* cadmium-doped ZnS, hexagonal BN-like polymorph with planarity enforced, 4.17% cation-site doping, cell and ions relaxed to zero stress, single Zn<sub>46</sub>Cd<sub>2</sub>S<sub>48</sub> SQS cell: HSE06 on r2SCAN+rVV10 geometries (remark: not checked against measurements) ΔE relative to wurtzite 329.6 meV per formula unit
* 4H-SiC(000-1) with each top C singly capped by H, 1.0 H per nm² of which are replaced by F, reaction H(surface) + HF(g) → F(surface) + H2(g), 0.98 nm² surface cell: RPBE//r2SCAN+rVV10 (remark: r2SCAN+rVV10 missed its lab check on metals; on the hexagonally stacked one of this polytype's two terraces) ΔE<sub>r</sub> averaged over coverage from 0 to this value 1.44 eV
* α-aluminium oxide in R-3c, rhombohedral, (Cl<sub>O</sub> + Y<sub>Al</sub>) complex, ground-state structure at each charge state q: r2SCAN (remark: one charge would lose its carrier to a band; not checked against measurements) (2+/+) defect level above the top of the valence band -0.30 eV, pressure derivative of the (+2/+1) level position above the valence-band maximum -10 meV/GPa, shift per unit pressure of the (+2/+1) trap depth measured from the conduction band edge, E<sub>C</sub> − E<sub>T</sub> 60 meV/GPa
* a Si dangling bond (backed by three N) with B in place of the Si near the interface of Si3N4 on the polar faces of Al0.25Ga0.75N, 1.0 Å into the amorphous Si3N4 from interface 2, the N face, (000-1), of Al0.25Ga0.75N against Si3N4: HSE06 (remark: one site in one model; shallow levels aren't counted) charge state stable throughout the band gap of Al<sub>0.25</sub>Ga<sub>0.75</sub>N 0.00 e
* gas-phase conversion of SiH(CH<sub>3</sub>)<sub>3</sub> to Si(CH<sub>3</sub>)<sub>3</sub>(OCH<sub>2</sub>CH<sub>3</sub>) via protonolysis by CH<sub>3</sub>CH<sub>2</sub>OH with release of H<sub>2</sub>: transition-state theory with Eckart tunneling on PW6B95-D3(BJ)//ωB97X-D3(BJ) (remark: the same calculation in ωB97M-V missed its lab check on rates) log10 k at 100 °C (high-pressure limit, k in cm³ molecule⁻¹ s⁻¹) -34.3, log10 k at 200 °C (high-pressure limit, k in cm³ molecule⁻¹ s⁻¹) -30.2, log10 k at 300 °C (high-pressure limit, k in cm³ molecule⁻¹ s⁻¹) -27.5, log10 k at 400 °C (high-pressure limit, k in cm³ molecule⁻¹ s⁻¹) -25.5
* freestanding ZrO<sub>2</sub> membrane with (-111) faces and 6 cation layers, derived from the monoclinic P21/c polymorph, 2 H<sub>2</sub>O adsorbed per face, 2 La for Zr and 1 O vacancy per 44 Å² cell, dopants in the second cation layer: one-shot HSE06 on r2SCAN+rVV10 orbitals and geometries (remark: the same calculation in r2SCAN+rVV10 missed its lab check) E<sub>seg</sub> vs. slab center (negative favors segregation) -0.264 eV per La
* rock salt GaN with Be on 16.7% of the cation sites and Ge on 16.7% of the cation sites, stress-free, one quasi-random Ga32Be8Ge8N48 cell: PBEsol (remark: not checked against measurements) unit-cell edge length a 4.207 Å
* step SiH<sub>3</sub>CH<sub>3</sub>* → SiH<sub>2</sub>CH<sub>3</sub>* + H* on EtCp-precovered NiSi(111) (Ni/Si termination, 1.9 EtCp nm⁻²), surface cell area 1.54 nm²: optB88-vdW//rev-vdW-DF2 (remark: not checked against measurements) ΔE<sub>r</sub> (each adsorbed species calculated separately) -1.34 eV
* (101)-oriented alpha-cristobalite SiO<sub>2</sub> with 4.9 Q3 Si-OH surface sites per nm², band of the bend of OH bonded to Si (mixed with the Si-O stretch of OH bonded to Si; the higher in wavenumber of 2 such; one mode per cell) at the reacting site after the step O-H* + HfCl4 → O-HfCl3* + HCl, cell area 1.6 nm²: PBEsol (remark: not checked against measurements; the product may have lower forms) surface-normal component of the infrared intensity per cell 4.1 km/mol
* Si-site vacancy in the interface region of Al<sub>2</sub>O<sub>3</sub> on a 4H-SiC(0001) substrate, 5.9 Å into the 4H-SiC from interface 1, the Si face, (0001), of 4H-SiC against Al2O3, at a site bonded to 4 C, Fermi level at the VBM of 4H-SiC, against Si: HSE06 (remark: one site in one model; the defect moves or rebonds away from this site; not checked against measurements) formation energy, charge state +2 4.03 eV, formation energy, charge state +1 5.39 eV, formation energy, charge state 0 7.44 eV
* antipolar Pbca-Hf<sub>0.5</sub>Zr<sub>0.5</sub>O<sub>2</sub> with 6.25% of the host cations replaced by lanthanum and 3.12% by tungsten, cell and ions relaxed to zero stress, single Zr<sub>15</sub>Hf<sub>14</sub>La<sub>2</sub>WO<sub>64</sub> SQS cell: HSE06 on r2SCAN+rVV10 geometries (remark: not checked against measurements) highest occupied energy level vs. that of the polar Pca2_1 polymorph, aligned on the anions -0.04 eV, ΔE<sub>C</sub> relative to the polar Pca21 phase (aligned at the anions) -0.09 eV
* I/Au(100) with 3.0 I atoms nm⁻² adsorbed on the originally clean surface, 1.34 nm² surface cell: r2SCAN+rVV10 q_Au from Bader analysis before modification, averaged over surface Au that will bond to 1 added I -0.05 e, mean net atomic charge (Bader) after modification, surface Au with 1 added I neighbours 0.01 e, average initial length of the Au–Au back bonds left unbroken by the modification, for surface Au atoms that bond to 1 added I 2.891 Å, mean Au–Au back-bond length after modification, intact back bonds of surface Au bonded to 1 added I 2.952 Å
* amorphous 1:3:2 indium-gallium-zinc oxide, O atom (bonded to 2 Ga and 1 Zn; 2.76 Å from the defect) (the lower in coupling of 2 such) at an O vacancy (charge 0; the missing O was bonded to 1 In and 2 Ga; nearest metals Ga at 1.6 Å, Ga at 1.8 Å, In at 2.5 Å, Ga at 3.0 Å and Zn at 3.2 Å): HSE06 on r2SCAN geometries (remark: such values missed their lab check; a learned potential made the glass) ¹⁷O quadrupole coupling C_Q (eQV_zz/h) 4.71 MHz
* hydrogenated amorphous carbon (a-C:H, 36 at.% H, C<sub>96</sub>H<sub>54</sub> cell), reaction C=C + NH3 → C(NH2)-CH of one molecule with one C=C bond, at one 1.35 Å bond picked as typical, with the attacked C bonded to 3 C, and the double bond's other C to 1 H and 2 C at angles of 120° and 124° to the bond: PBE0-D3(BJ) on r2SCAN+rVV10 geometries (remark: the same calculation in r2SCAN+rVV10 missed its lab check on reaction energies; the glass is a bond-switching model) overall reaction energy from the free gas molecule and guest-free glass to the product (negative if downhill) 0.65 eV
* non-crystalline Ga-Zn oxide of metal composition Ga:Zn = 1:1, O atom (bonded to 1 Ga and 2 Zn at 1.81 to 1.99 Å), pristine, quenched model 6: r2SCAN (remark: such values missed their lab check; a learned potential made the glass) ¹⁷O quadrupole coupling C_Q (eQV_zz/h) 5.12 MHz, asymmetry parameter of the nuclear quadrupole interaction 0.47
* otherwise bare GaAs(110), reaction Cl* + H* → HCl(g) (recombinative desorption) at two top atoms that face each other across a trough (Ga-Cl and As-H), 1.35 nm² surface cell: RPBE//r2SCAN+rVV10 (remark: not checked against measurements) reaction energy ΔE<sub>r</sub> to the isolated products 0.52 eV
* non-crystalline In-Ga oxide of metal composition In:Ga = 1:2, In atom (neighbours O at 2.11, 2.19, 2.19, 2.24, 2.24, 2.38 and 2.51 Å; nearest metal Ga at 3.19 Å; 3.24 Å from the defect) at interstitial H (charge +1; as a hydroxyl; nearest metals Ga at 2.3 Å, Ga at 2.4 Å, In at 2.5 Å, Ga at 3.0 Å and In at 3.0 Å): r2SCAN ΔSCF (remark: not checked against measurements; a learned potential made the glass; without the cell's charged background, about 0.2 eV higher per unit of positive charge) XPS chemical shift ΔE<sub>b</sub> of the In 3d level relative to its mean in the defect-free film 0.42 eV
* the Pd vacancy on Si-terminated MnP-type PdSi(011), ideal cut, lowest-energy termination: PBEsol (remark: not checked against measurements; its lowest form is Si vacancy plus Si on Pd's site; this ideal face wouldn't be stable in equilibrium) E<sub>f</sub>^eff at 300 °C (relative to stoichiometric bulk) 0.42 eV
* Hf<sub>0.5</sub>Zr<sub>0.5</sub>O<sub>2</sub> (orthorhombic, (100) orientation) on SiO<sub>2</sub> (amorphous), O atom (bonded to 1 Si at 1.61 Å, 1 Zr at 2.17 Å and 1 Hf at 2.49 Å; 2.9 Å from the defect's centre; 0.2 Å into the amorphous SiO2 from the interface) at an O vacancy with added Cl (charge 0; spin moment 1 μB; 0.6 Å into the orthorhombic Hf0.5Zr0.5O2 from the interface) in a stack: PBEsol ΔSCF on HSE06 geometries (remark: atoms' shifts narrowly missed their lab check; one small model of the interface; the alloy is an ordered stand-in; the mean of any spin-split line) O 1s BE shift vs. the same atom without the defect -0.24 eV
* dissociation of adsorbed RuO<sub>4</sub> into RuO<sub>3</sub>* and O* on the Ru/Si-terminated (110) surface of CsCl-type RuSi at an O precoverage of 12.3 nm⁻², surface cell area 0.97 nm²: harmonic transition-state theory on rev-vdW-DF2 (remark: this method missed its lab check on clean surfaces' barriers; the surface itself rearranges; the layer rearranges into a higher form than its reference, and a lower one may exist; an adsorbed state may be short-lived; the layer has a lower arrangement that the search missed; the barrier may be too high, as the path starts above the reactants' lowest state; the search may have missed a lower arrangement of the layer; may include a further rebuilding of the surface; an earlier saddle may be higher; may be too fast, as any rise to the separated fragments isn't counted) log10 of the forward rate coefficient in s⁻¹ at 200 °C 4.8, log10 of the forward rate coefficient in s⁻¹ at 300 °C 6.2, log10 of the forward rate coefficient in s⁻¹ at 400 °C 7.2
* amorphous 1:2:1 indium-gallium-zinc oxide, 10 O atoms (those within 4 Å of the defect) at an O vacancy (charge +2; the missing O was bonded to 1 In and 3 Ga; nearest metals In at 2.0 Å, Ga at 2.3 Å, Ga at 2.3 Å, Ga at 2.6 Å and Ga at 3.4 Å): r2SCAN (remark: not checked against measurements; a learned potential made the glass; includes a lasting rearrangement of the glass; without the cell's charged background, about 0.2 eV higher per unit of positive charge) initial-state contribution to the mean oxygen 1s binding-energy shift from the same atoms in the absence of the defect 0.15 eV
* aluminum nitride, (O<sub>N</sub> + Ti<sub>Al</sub>) complex, charge 0, spin 1, about Cs symmetry, nucleus: Al with 4 N at 1.85 to 1.92 Å, 2.98 Å from the atom with the most spin, mean of 2 alike: HSE06 (remark: the isotropic part lacks core polarization) smallest-magnitude principal component of A(²⁷Al) 5.94 MHz, intermediate-magnitude principal value of the ²⁷Al hyperfine tensor 6.55 MHz, ²⁷Al principal hyperfine constant A<sub>ii</sub> (largest in magnitude) 7.56 MHz
* zinc-blende InAs in F-43m, Co on In's site, charge -1, 3 unpaired electrons, no free-carrier scattering, 1e20 defects/cm³, 300 K, relaxation-time approximation: r2SCAN + T-matrix and Boltzmann transport (remark: this method missed its lab check on dopants that give free carriers; the defect's scattering is probably a little low; leaves out scattering by the defect's spin or reorientation; the host's gap nearly or wholly closes in this functional) phonon frequency at 50% cumulative lattice thermal conductivity 1.0 THz, cutoff phonon mean free path for 50% accumulation of κ<sub>lat</sub> 390 nm
* gas-phase oxidative addition Ir(EtCp)(CO) + HCl → IrH(EtCp)Cl(CO): ωB97X-D3(BJ) r_Cl–H (broken bond, product geometry) 2.67 Å, Mayer's bond order for the ruptured chlorine-hydrogen bond in the reaction product 0.00, new Ir–Cl bond length in the product 2.35 Å, Ir-Cl Mayer BO (bond formed, product) 0.76, new Ir–H bond length in the product 1.58 Å, Ir-H Mayer BO (bond formed, product) 0.87
* non-crystalline Ga-Zn oxide of metal composition Ga:Zn = 1:5, Zn atom (with a share of the trapped electrons; neighbours O at 1.97, 2.00 and 2.00 Å; nearest metal Zn at 2.35 Å; 4.81 Å from the defect) at interstitial H (charge -1; as a hydroxyl; nearest metals Zn at 2.4 Å, Zn at 2.5 Å, Zn at 2.6 Å, Zn at 2.6 Å and Zn at 2.8 Å): HSE06 ΔSCF on r2SCAN geometries (remark: not checked against measurements; a learned potential made the glass; it may ionize in a larger cell; metals trap two of the electrons, and in HSE06 such forms are almost never as stable as charge +1; includes a lasting rearrangement of the glass; without the cell's charged background, about 0.2 eV higher per unit of positive charge) XPS chemical shift ΔE<sub>b</sub> of the Zn 2p level relative to its mean in the defect-free film -0.42 eV
* CF<sub>2</sub> adsorbed at the bare (001) facet of anatase-phase TiO<sub>2</sub>, non-dissociative adsorption, θ = 0.78 nm⁻²: ωB97M-V//r2SCAN+rVV10 (remark: not checked against measurements; the real surface's reconstruction is left out; the surface is metastable, as it has a lower form; at best metastable, as a reacted form is lower in r2SCAN+rVV10; a bond of the surface opens) E<sub>slab</sub>+ads − E<sub>slab</sub> − E<sub>ads</sub>,free -2.66 eV
* gas-phase dissociation S(OtBu)2 → S(OtBu) + OtBu: r2SCAN-D4//ωB97X-D3(BJ) (remark: not checked against measurements) bond strength (BDE, 0 K) 2.58 eV
* GaF3(01-12) at its sixfold site, reaction Ga* + 3 F* + C2H6(g) → Ga vacancy + GaF2(C2H5)(g) + HF(g) at a top Ga atom (originally bonded to 6 F), 2.01 nm² cell: ωB97M-V//r2SCAN+rVV10 (remark: r2SCAN+rVV10 missed its lab check on which materials etch) overall reaction energy per atom removed 4.92 eV
* the reaction Si2H6* → 2 SiH3* on Si-terminated Mo3Si(110) precovered with 3.0 CO per nm², 1.35 nm² cell: harmonic transition-state theory on r2SCAN+rVV10//rev-vdW-DF2 (remark: the same calculation in rev-vdW-DF2 missed its lab check on clean surfaces' barriers) log10 of the site-normalized backward rate constant in s⁻¹ at unit coverages, 300 °C 3.6, log10 γ (reaction probability per gas-phase collision with the surface, no blocking by the layer, 300 °C) 0.0
* NiCp(NO) adsorbed on Si-terminated NiSi2(111) precovered with 15.6 Ni per nm², surface cell area 1.15 nm²: optB88-vdW//rev-vdW-DF2 (remark: the same calculation in rev-vdW-DF2 missed its lab check on clean surfaces; it binds differently on the clean surface) ΔΔE_ads vs. clean surface (positive = weaker binding) -0.73 eV
* interstitial H in amorphous In-Al-Zn-O with an In:Al:Zn atomic ratio of 3:1:2, N = 154 atoms, sample 1: HISS + transition-state theory with r2SCAN prefactors (remark: a learned potential made the glass; the activation energy is too high, to judge by measurements on In-Ga-Zn oxides) base-10 logarithm of the defect diffusivity in cm²/s at 100 °C in the +1 charge state -20.0, base-10 logarithm of the defect diffusivity in cm²/s at 200 °C in the +1 charge state -16.0, base-10 logarithm of the defect diffusivity in cm²/s at 300 °C in the +1 charge state -13.3, base-10 logarithm of the defect diffusivity in cm²/s at 400 °C in the +1 charge state -11.4
* (Be, Zr)-codoped w-AlN with Be on 4.17% and Zr on 4.17% of cation sites, stress-free, single Al<sub>44</sub>Be<sub>2</sub>Zr<sub>2</sub>N<sub>48</sub> special quasirandom structure, collective polarization reversal through the hexagonal-BN-like intermediate: r2SCAN (remark: not checked against measurements) polarisation switching barrier 212.6 meV per formula unit, reaction energy of polarization switching, E<sub>final</sub> − E<sub>initial</sub>, without dopant rearrangement -0.6 meV per formula unit, c-axis spontaneous polarization, half the polarization change on switching 131.9 μC cm⁻²